Simulation summary

| compound | space group | theory | theoretical minimum vertical band gap [eV] | experiment |
|---|---|---|---|---|
| Al2O3 (aluminum oxide) | R3m | HSE06@PBE | 5.924 | Al2O3 (sapphire, R-3c): band gap = 9.0 eV (300 K) |